DFT results

At the HSE06 level, a Mg_Rh⁰ center in MgRh3Zn2O8 [R-3m, rhombohedral] (28-atom cell) shows an average DOS within approximately ±0.4 eV of the Fermi level of 0.253 states/eV per atom.
According to PBEsol, La3Pt4Zn4 [Immm] has a ΔHf of -0.8 eV per atom.
At the HSE06 level, a neutral O interstitial in Ag3GaBi3S8 [R-3m] (30-atom cell) shows an average DOS within approximately ±0.4 eV of the Fermi level of 0.238 states/eV per atom.
At the HSE06 level, a (100) film of Rb2MgHF3 (about 10 Å thick ({100} on the underlying tetragonal axes), with Cs for the outermost Rb) shows a calculated energy gap of 4.3 eV.